Simulation summary

| formula | space group | case | functional | remark | result |
|---|---|---|---|---|---|
| Fe₆NiPtN₂ | Fm-3m | - | PBEsol | doubtful: two programs disagree under PBEsol | isotropic Poisson ratio (VRH) 0.301; longitudinal wave velocity of the polycrystalline aggregate 6.151 km s⁻¹ |
| dicesium uranium hexabromide | Fm-3m | - | PBEsol | - | average volume per atom 37 Å^3/atom |
| (001) TiTa surface | P4/nmm | 6.4 Å film | vdW-DF3-opt1 | - | density of electronic states g(E) within roughly 0.2 eV on either side of the Fermi level 1.167 states/eV per atom |
| D024 TiPd₃ | P6₃/mmc | Bi_Ti center (site 2 of 2), 1 in 12 | vdW-DF3-opt2 | doubtful: the average over energy may be far from the value at the Fermi level itself, and can even change the other way | density of electronic states g(E) within roughly 0.4 eV on either side of the Fermi level 0.472 states/eV per atom |
| Te₂As₂Se | R-3m | nanosheet, 2 layers | LAK | - | EA 3.9 eV |
| VWSn | I4/mmm | - | PBEsol | - | ΔH_f 0.0 eV atom⁻¹ |
| Sc₅ZrIn₄ | P4/mmm | In_Sc[0] center (site 3 of 3), 40-atom cell, from the pure elements | PBEsol | - | ΔE_f 0.0 eV |
| δ′-dititanium nitride | I4₁/amd | In_Ti center, 1 in 20 | HSE06 | doubtful: it includes the strain energy of another functional's geometry | substitution energy E_sub 3.8 eV |
| ZnHfN₂ | R-3m | - | HSE06 | - | a-axis lattice constant 3.316 Å; c-axis length 17.29 Å; ρ_calc 8.226 g cm⁻³; average nearest-neighbor distance ⟨d_NN⟩ 1.907 Å; minimum nearest-neighbour distance 1.812 Å |
| CsKSeF₆ | P312 | Csᵢ[0] center, 27-atom cell, from the pure elements | MACE-MPA-0 (machine-learned potential) | - | ΔE_f -1.9 eV |
| Ti3FeIr2 | P4/mmm | (101) surface, 5.6 Å film | BLYP | - | work function φ 2.8 eV |
| MnRh₆In₅ | Cmmm | - | PET-OMat-S (machine-learned potential) | - | ΔH_f -0.4 eV atom⁻¹ |
| InAl₅P₂As₄ | P1 | Al_As[0] center (site 1 of 4), 24-atom cell | LDA | doubtful: the moment doesn't fit the electron count, so bands are partly filled on this k-mesh | total spin moment m_s of the cell 0.683 μ_B; maximum site-projected spin moment 0.055 μ_B |
| Ta3RhCo8 | P2/m | - | r²SCAN | - | a-axis lattice constant 5.143 Å; lattice parameter b 3.634 Å; c-axis length 8.116 Å |
| Sn₂WMoS₈ | P-6m2 | Cl_S center (site 2 of 4), 12.5% Cl | r²SCAN+rVV10 | - | a-axis lattice constant 3.386 Å; c-axis length 24.79 Å; mean dopant–neighbour distance over the 3 closest atoms 2.606 Å; relative change in volume per atom 1.506 % |
| V4Pd | Fmmm | (100) surface, 7.7 Å film | WC | doubtful: it includes the strain energy of another functional's geometry | E_surf 2.7 J m-2 |
| Sc4Ru2GaSn | R-3m | neutral Sn vacancy, 32-atom cell, from the pure elements | r²SCAN | - | ΔE_f 1.4 eV |
| (101) NiGe₄ surface | P4/nbm | 3.8 Å film | N12 | - | work function φ 4.4 eV |
| FeCuAl | P4/nmm | - | r²SCAN+SOC | - | density of electronic states g(E) within roughly 0.2 eV on either side of the Fermi level 0.392 states/eV per atom; maximum site-projected spin moment 2.483 μ_B; maximum absolute local orbital moment 0.046 μ_B |
| Mn₂CoGe | F-43m | Si_Ge center, 1 in 8 | PBEsol+DMFT | - | max. long-lived d moment (PM state) 3.352 μ_B; max. d-shell μ_inst 3.551 μ_B |
| Nb₁₄WFe | P4/mmm | V_Nb[0] center (site 4 of 5), 32-atom cell, from the pure elements | r²SCAN+rVV10 | doubtful: it includes the strain energy of another functional's geometry | ΔE_f 2.7 eV |
| Pt₄S₂Se₃Te₃ | P1 | Te_Pt[0] center (next to 2 S and 4 Te), 24-atom cell, from the pure elements | PET-OMat-S (machine-learned potential) | doubtful: it includes the strain energy of another functional's geometry | ΔE_f 2.1 eV |
| Sr₂LaSbO₆ | P2₁/c | La_Sr[0] center, 40-atom cell, from the pure elements | PBEsol | doubtful: the cell isn't fully relaxed | ΔE_f 0.5 eV |
| (11-20) CsCdTlCl₆ surface | P312 | 6.8 Å film | HISS | - | calculated band gap 4.2 eV |
| MgCd2HgSe4 | I-42m | - | SevenNet-l3i5 (machine-learned potential) | - | compression modulus 43 GPa |
| AlB7P6As2 | P3m1 | neutral B interstitial, 48-atom cell, from the pure elements | PBEsol | - | ΔE_f 0.4 eV |
| 1T-palladium ditelluride | - | Ag_Pd center, 1 in 9 | PET-OMat-S (machine-learned potential) | - | substitution energy E_sub 1.1 eV |
| LaZn₂GaGe | P4/nmm | V_Ga[0] center, 40-atom cell, from the pure elements | r²SCAN+D3(BJ)-ATM+SOC | - | ΔE_f 1.4 eV |
| Ru3B | Cmcm | (110) surface, 5.3 Å film | HSE06 | - | work function φ 4.3 eV |
| LaYGa₂Al₂ | P-3m1 | - | PBEsol | - | ΔH_f -0.6 eV atom⁻¹ |
| YPd₂Si₂ | - | (100) surface slab, about 8 Å thick, with Pt for the outermost Pd | optB86b-vdW | - | calculated band gap 0.0 eV |
| (100) InMnF₃ surface | C2/m | 16.2 Å film | PBEsol | not the ground state | E_surf 0.2 J m-2 |